According to HSE12s, a gold substitutional on silver in LaAg₃Al₂ (space group #191) (5.56% Au doping) has an electronic DOS in a window of about ±0.4 eV centered on the Fermi energy of 0.483 states/eV per atom.
At the DFT-HSE06 level, Ag₇Cu₂ (space group #148) (remark: doubtful) shows an electronic DOS in a window of about ±0.4 eV centered on the Fermi energy of 0.195 states/eV per atom.
According to DFT-HSE06, Sc4SbTe2S2 (space group C2/m) has an electronic DOS in a window of about ±0.4 eV centered on the Fermi energy of 0.259 states/eV per atom and a mixing energy relative to Sc₄SbTe₄ and Sc₄SbS₄ in the C2/m structure of 10.61 meV/atom.
At the SG4 level, an indium substitutional on tin in Cu₃Sn₂Bi (space group #194) (sublattice concentration 1/12) shows an electronic DOS in a window of about ±0.4 eV centered on the Fermi energy of 0.387 states/eV per atom.
According to vdW-DF-cx, a neutral As vacancy (site 1 of 2) in La4BiAs2Se (space group P2/m) (32-atom cell) has an electronic DOS in a window of about ±0.4 eV centered on the Fermi energy of 0.448 states/eV per atom.
At the DFT-HSE06 level, a neutral vacancy on the indium sublattice in CaIn₂Ga₂ (space group #139) (simulation box of 25 atoms) shows an electronic DOS in a window of about ±0.4 eV centered on the Fermi energy of 0.271 states/eV per atom.
According to DFT-PBEsol, a neutral vacancy on the carbon sublattice in Si₅C (space group #164) (simulation box of 36 atoms) has an electronic DOS in a window of about ±0.4 eV centered on the Fermi energy of 0.203 states/eV per atom.
In experiments on VPt3 (phase not stated), the ordered moment is 1 μB (for V, 1.7 K, atomically ordered). According to DFT-PBEsol, L12 VPt₃ has an electronic DOS in a window of about ±0.4 eV centered on the Fermi energy of 1.012 states/eV per atom, a spin polarization near EF of 66.97 % and a largest atomic spin magnetic moment of 1.443 μB.
According to TM, Cr₄Ru (space group #87) has an electronic DOS in a window of about ±0.4 eV centered on the Fermi energy of 1.087 states/eV per atom.
At the DFT-HSE06 level, a neutral ruthenium-on-selenium antisite (site 1 of 4) in Ta₃RuSe₈ (space group #8) (simulation box of 24 atoms) shows an electronic DOS in a window of about ±0.4 eV centered on the Fermi energy of 0.379 states/eV per atom.
At the DFT-PBEsol level, a zinc substitutional on aluminum (next to 4 Co and 4 Ni) in CoNi₃Al₂ (space group #99) (sublattice concentration 1/8) shows an electronic DOS in a window of about ±0.4 eV centered on the Fermi energy of 0.984 states/eV per atom, a spin polarization near EF of -30.66 % and a largest atomic spin magnetic moment of 1.025 μB.
At the DFT-r2SCAN level, Zr₃Ti₃N (space group #1) shows an electronic DOS in a window of about ±0.4 eV centered on the Fermi energy of 0.966 states/eV per atom and a mixing energy relative to Zr₆N and Ti₆N in the P3̄1m structure of 41.86 meV/atom.
At the DFT-r2SCAN level, a neutral vacancy on the indium sublattice in Hf₅In (space group #123) (simulation box of 24 atoms) shows an electronic DOS in a window of about ±0.4 eV centered on the Fermi energy of 1.060 states/eV per atom.
According to vdW-DF-cx, Ba₂Nb₅O₉ (space group #123) has an electronic DOS in a window of about ±0.4 eV centered on the Fermi energy of 0.214 states/eV per atom.
At the r2SCAN+SOC level, a lead substitutional on silver in AgAu₂InSb₂ (space group #115) (sublattice concentration 1/4) shows an electronic DOS in a window of about ±0.4 eV centered on the Fermi energy of 0.339 states/eV per atom.
At the DFT (LDA) level, Au₄Ga₃Sn₃ (space group #156) shows an electronic DOS in a window of about ±0.4 eV centered on the Fermi energy of 0.334 states/eV per atom.
At the DFT-HSE06 level, a neutral gallium-on-titanium antisite (11-fold site) in Ti₅GaSi₂ (space group #140) (simulation box of 32 atoms) shows an electronic DOS in a window of about ±0.4 eV centered on the Fermi energy of 0.716 states/eV per atom.
At the DFT-HSE06 level, Sr₂AgGeSi₂ (space group #69) shows an electronic DOS in a window of about ±0.4 eV centered on the Fermi energy of 0.145 states/eV per atom.
At the DFT-r2SCAN level, a cadmium substitutional on indium in PdAu₃In (space group #15) (sublattice concentration 1/6) shows an electronic DOS in a window of about ±0.4 eV centered on the Fermi energy of 0.279 states/eV per atom.
At the DFT-PBEsol level, an indium substitutional on tin in U₂Ir₂Sn (space group #127) (25% In doping) shows an electronic DOS in a window of about ±0.4 eV centered on the Fermi energy of 2.112 states/eV per atom, a spin polarization near EF of 42.71 % and a largest atomic spin magnetic moment of 0.820 μB.
According to DFT-PBEsol, a neutral silicon-on-molybdenum antisite in Ta₃MoSi₂ (space group #42) (simulation box of 36 atoms) has an electronic DOS in a window of about ±0.4 eV centered on the Fermi energy of 0.657 states/eV per atom.
According to SOGGA, a neutral scandium-on-iridium antisite in Sc₃Ir₂Cu (space group #123) (simulation box of 24 atoms) has an electronic DOS in a window of about ±0.4 eV centered on the Fermi energy of 0.646 states/eV per atom.
According to DFT-PBEsol, a neutral vacancy on the silicon sublattice (site 5 of 6) in VMoPt₄Si₆ (space group #6) (simulation box of 24 atoms) has an electronic DOS in a window of about ±0.4 eV centered on the Fermi energy of 0.418 states/eV per atom.
According to SG4, neutral interstitial strontium in Sr₂Cu₄ZnSi₃ (space group #115) (simulation box of 30 atoms) has an electronic DOS in a window of about ±0.4 eV centered on the Fermi energy of 0.391 states/eV per atom.
According to r2SCAN-L, Nb₂ZrVB₃ (space group #8) has an electronic DOS in a window of about ±0.4 eV centered on the Fermi energy of 0.511 states/eV per atom.
According to DFT-r2SCAN, a neutral vacancy on the sulfur sublattice in ordered YSe₀.₇₅S₀.₂₅ (space group #221) (simulation box of 32 atoms) has an electronic DOS in a window of about ±0.4 eV centered on the Fermi energy of 0.488 states/eV per atom.
At the DFT-PBEsol level, a calcium substitutional on strontium in SrPtPd₂As (space group #12) (sublattice concentration 1/6) shows an electronic DOS in a window of about ±0.4 eV centered on the Fermi energy of 0.453 states/eV per atom.
At the DFT-HSE06 level, neutral hydrogen at an interstitial site in Hf₃NbV₈ (space group #8) (simulation box of 36 atoms) (remark: doubtful: the cells may differ in a second way, such as a distortion that only some of them made, so their differences needn't come from the stated change) shows an electronic DOS in a window of about ±0.4 eV centered on the Fermi energy of 1.148 states/eV per atom.
At the DFT-PBEsol level, a silicon substitutional on indium in La₃InO (space group #166) (sublattice concentration 1/7) shows an electronic DOS in a window of about ±0.4 eV centered on the Fermi energy of 0.729 states/eV per atom.
At the r2SCAN-L level, Ni2CuZn5 (space group I4/mmm) shows an electronic DOS in a window of about ±0.4 eV centered on the Fermi energy of 0.398 states/eV per atom.
At the DFT-r2SCAN level, a gallium substitutional on germanium in Mg₃Sc₃CuGe₂ (space group #157) (sublattice concentration 1/6) shows an electronic DOS in a window of about ±0.4 eV centered on the Fermi energy of 0.368 states/eV per atom.
According to optB88-vdW, Ti₂MoSeTe₅ (space group #8) has an electronic DOS in a window of about ±0.4 eV centered on the Fermi energy of 0.774 states/eV per atom.